Crystal; Space group; Theory; Heat of formation [eV atom⁻¹]; experiment
ZnMnFe₄O₈; F4̄3m, cubic; r2SCAN+U; -1.77; -
YSeS; Immm, orthorhombic; r²SCAN; -1.93; -
Li₈As₂Se; Immm, orthorhombic; r2SCAN+rVV10; -0.94; -
PrMnSi; P4/nmm, tetragonal; r²SCAN; -0.60; -
Zr₂S; P6₃/mmc, hexagonal; r²SCAN; -1.23; -
SbSi4Te5; Immm; r2SCAN+rVV10; 0.24; -
silver diphosphide; P2₁/c, monoclinic; r²SCAN; -0.05; formation enthalpy -44.8 kJ/mol, or -0.155 eV/atom (298 K, relative to white phosphorus)
Ba2Ag(PO4)2; C2/m; r2SCAN+rVV10; -2.62; -
HgIn₄Te₂Se; P2/m, monoclinic; r2SCAN+rVV10; -0.34; -
Ca₂Cu₃; Cmce, orthorhombic; r²SCAN; -0.10; -
HfTa₃C₄; Pm3̄m, cubic; r²SCAN; -0.80; -
Hf₃MnRu₄; P4/mmm, tetragonal; r²SCAN; -0.65; -
CuInSnSe₄; I4̄, tetragonal; HSE06+D3; -0.47; -
BaLu₂O₄; Pnma, orthorhombic; r²SCAN; -3.58; -
Ni2TiO4; Fd-3m; r2SCAN+U; -2.12; -
Al8Sb7N; F-43m; GGA-PBEsol; -0.07; -
Ga₄GeSb₂Se; I4̄2m, tetragonal; r2SCAN+rVV10; -0.24; -
Hf₄C₃N; R3̄m, rhombohedral; GGA-PBEsol; -1.26; -
Sc₈ZrN₆; R3̄, rhombohedral; LDA; -1.88; -
Y₂Cd₃In₃; Pmmm, orthorhombic; r²SCAN; -0.46; -
La₂MgRh₄Ge₃; P4̄m2, tetragonal; r²SCAN; -0.89; -
Tb₅As₄Te; Immm, orthorhombic; r²SCAN; -1.81; -
BeB2C2; Pmmn; HSEsol; -0.13; -
ScCoAl; Cmcm, orthorhombic; r²SCAN; -0.45; -